DFT results

| Formula | Space group | Case | experiment | Functional | Result |
|---|---|---|---|---|---|
| orthorhombic Fe5Si3 | Pbam, no. 55 | double counting: fixed, bands: pbesol, kelvin: 600 | Fe5Si3 (P63/mcm): band gap 0 eV (metallic, no gap) | PBEsol+DMFT at 600 K with a fixed double counting, paramagnetic | paramagnet's gap by DMFT 0.0 eV; mass enhancement by DMFT 2.62; electronic heat capacity coefficient γ by DMFT, per formula unit 100.1 mJ/(mol K²); paramagnet's largest lasting local moment along one axis by DMFT 1.26 μB; largest instantaneous local moment along one axis by DMFT 2.04 μB |
| Co4Ga | R-3m | - | - | PBEsol+DMFT at 600 K with a fixed double counting, paramagnetic | paramagnet's gap by DMFT 0.0 eV; mass enhancement by DMFT 4.29; electronic heat capacity coefficient γ by DMFT, per formula unit 123.9 mJ/(mol K²); largest instantaneous local moment along one axis by DMFT 1.89 μB; paramagnet's largest lasting local moment along one axis by DMFT 1.65 μB |
| tetragonal InNi2Pd11Te4 | P4/mmm, no. 123 | double counting: fixed, bands: pbesol, kelvin: 600 | - | PBEsol+DMFT at 600 K with a fixed double counting, paramagnetic | paramagnet's gap by DMFT 0.0 eV; mass enhancement by DMFT 1.61; electronic heat capacity coefficient γ by DMFT, per formula unit 28.6 mJ/(mol K²); paramagnet's largest lasting local moment along one axis by DMFT 0.52 μB; largest instantaneous local moment along one axis by DMFT 1.05 μB |
| trigonal Fe2Rh3Sn3Ti2Zr | P3m1, no. 156 | - | - | r2SCAN+DMFT at 600 K with a fixed double counting, paramagnetic | paramagnet's gap by DMFT 0.0 eV; largest instantaneous local moment along one axis by DMFT 1.90 μB; paramagnet's largest lasting local moment along one axis by DMFT 1.05 μB |